Simulation summary

compound  space group  method  result
CrMnCoGe  F-43m, #216  DFT (r2SCAN)  electrons per atom (filled shells, Cr 3d) 5.2; band centre from the Fermi level (filled shells, Cr 3d) -2.65 eV; electrons per atom (filled shells, Mn 3d) 5.7; band centre from the Fermi level (filled shells, Mn 3d) -2.95 eV; electrons per atom (filled shells, Co 3d) 7.9; band centre from the Fermi level (filled shells, Co 3d) -2.36 eV
CaCu2AgAs2  P-3m1, #164  DFT (r2SCAN)  electrons per atom (filled shells, Cu 3d) 9.7; band centre from the Fermi level (filled shells, Cu 3d) -2.92 eV; electrons per atom (filled shells, Ag 4d) 9.9; band centre from the Fermi level (filled shells, Ag 4d) -4.45 eV; electrons per atom (filled shells, As 4s) 1.7; band centre from the Fermi level (filled shells, As 4s) -11.05 eV
KHf2(PO4)3  R-3c  DFT (r2SCAN)  electrons per atom (filled shells, O 2p) 5.0; band centre from the valence band top (filled shells, O 2p) -2.74 eV
Sr2PtZn6  P-3m1, #164  DFT (r2SCAN)  electrons per atom (filled shells, Pt 5d) 9.4; band centre from the Fermi level (filled shells, Pt 5d) -3.12 eV; electrons per atom (filled shells, Zn 3d) 10; band centre from the Fermi level (filled shells, Zn 3d) -7.45 eV
Zr6TaZn5  Immm  DFT (r2SCAN)  electrons per atom (filled shells, Zr 4d) 3.4; band centre from the Fermi level (filled shells, Zr 4d) -1.50 eV; electrons per atom (filled shells, Ta 5d) 4.3; band centre from the Fermi level (filled shells, Ta 5d) -1.08 eV; electrons per atom (filled shells, Zn 3d) 9.9; band centre from the Fermi level (filled shells, Zn 3d) -7.07 eV
HoCuSb2  P4/nmm, #129  DFT (r2SCAN)  electrons per atom (filled shells, Sb 5p) 3.6; band centre from the Fermi level (filled shells, Sb 5p) -3.31 eV
MgMnF6  P-31c, #163  r2SCAN+U  electrons per atom (filled shells, Mn 3d) 4.5; band centre from the valence band top (filled shells, Mn 3d) -3.44 eV; electrons per atom (filled shells, F 2p) 5.6; band centre from the valence band top (filled shells, F 2p) -1.94 eV
Rb2PuSe3  C2/m  r2SCAN+rVV10  electrons per atom (filled shells, Rb 4p) 6.0; band centre from the valence band top (filled shells, Rb 4p) -10.41 eV; electrons per atom (filled shells, Pu 6d) 2.3; electrons per atom (filled shells, Pu 5f) 5.1; band centre from the valence band top (filled shells, Pu 5f) -1.22 eV; electrons per atom (filled shells, Se 4p) 4.7
Li4Sn3O8  R-3m, #166  DFT (r2SCAN)  electrons per atom (filled shells, Sn 5s) 0.7; band centre from the valence band top (filled shells, Sn 5s) -5.84 eV; electrons per atom (filled shells, Sn 5p) 0.9; band centre from the valence band top (filled shells, Sn 5p) -3.32 eV; electrons per atom (filled shells, O 2p) 5.1; band centre from the valence band top (filled shells, O 2p) -1.83 eV
Cu5AgAu4  Pmmm, #47  DFT (r2SCAN)  electrons per atom (filled shells, Cu 3d) 9.8; band centre from the Fermi level (filled shells, Cu 3d) -2.54 eV; electrons per atom (filled shells, Ag 4d) 9.8; band centre from the Fermi level (filled shells, Ag 4d) -5.14 eV; electrons per atom (filled shells, Au 5d) 9.7; band centre from the Fermi level (filled shells, Au 5d) -4.89 eV
Sr3ScZr2As6  C2/m, #12  r2SCAN+rVV10  electrons per atom (filled shells, Sc 3d) 1.7; electrons per atom (filled shells, Zr 4d) 2.7; electrons per atom (filled shells, As 4s) 1.7; band centre from the Fermi level (filled shells, As 4s) -9.88 eV; electrons per atom (filled shells, As 4p) 4.2; band centre from the Fermi level (filled shells, As 4p) -1.80 eV
CrCuGa2  P4/mmm, #123  DFT (r2SCAN)  electrons per atom (filled shells, Cr 3d) 5.2; band centre from the Fermi level (filled shells, Cr 3d) -2.05 eV; electrons per atom (filled shells, Cu 3d) 9.7; band centre from the Fermi level (filled shells, Cu 3d) -3.49 eV; electrons per atom (filled shells, Ga 4s) 1.1; band centre from the Fermi level (filled shells, Ga 4s) -7.21 eV
NiRhPd6  P4/mmm, #123  DFT (r2SCAN)  electrons per atom (filled shells, Ni 3d) 8.7; band centre from the Fermi level (filled shells, Ni 3d) -1.95 eV; electrons per atom (filled shells, Rh 4d) 8.2; band centre from the Fermi level (filled shells, Rh 4d) -2.46 eV; electrons per atom (filled shells, Pd 4d) 9.3; band centre from the Fermi level (filled shells, Pd 4d) -2.88 eV
Ba3ScAl2O8  C2/m  DFT (r2SCAN)  electrons per atom (filled shells, Ba 5p) 5.9; band centre from the valence band top (filled shells, Ba 5p) -10.41 eV; electrons per atom (filled shells, Sc 3d) 1.2; band centre from the valence band top (filled shells, Sc 3d) -2.24 eV; electrons per atom (filled shells, Al 3p) 0.7; band centre from the valence band top (filled shells, Al 3p) -2.57 eV
CoGa2Al  Cmcm  DFT (r2SCAN)  electrons per atom (filled shells, Al 3p) 1.9; band centre from the Fermi level (filled shells, Al 3p) -4.83 eV
Sc8GaC4  I4/m, #87  DFT (r2SCAN)  electrons per atom (filled shells, C 2p) 3.5; band centre from the Fermi level (filled shells, C 2p) -2.49 eV